Formula, Space group, System, Theory, Remark, Bulk modulus B_0 [GPa]
ZrTi3Si3Ge, Pm, -, PET-OMat-S (machine-learned potential), -, 138
AlBi₃In₂, P3m1, -, MACE-MPA-0 (machine-learned potential), -, 34
Br₃PbRb, Pm3̄m, at a pressure of 2 GPa, PET-OMat-S (machine-learned potential), -, 27
ordered Si₂.₅Ge₀.₅C₂, Imm2, -, PET-OMat-S (machine-learned potential), -, 163
Mg2Mn2N, P4/mmm, -, PET-OMat-S (machine-learned potential), not the ground state, 65
AlNO₄, P3₁21, -, SevenNet-0 (machine-learned potential), -, 61
ordered CdAl₁.₅In₀.₅Se₄, C2, -, PET-MAD-S 1.6 (machine-learned potential), -, 36
C₂N₂Nb₃Ti, P6̄m2, -, DFT (PBE), -, 290
L12 Ag₃In, Pm3̄m, -, r2SCAN meta-GGA, -, 92
PtCu3, Pm-3m, -, PET-OMat-S (machine-learned potential), -, 174
TlMnF3, Pm-3m, on the lattice of KMnF3, r2SCAN meta-GGA, -, 92
C₂PdRb₂, P3̄m1, -, r2SCAN meta-GGA, -, 34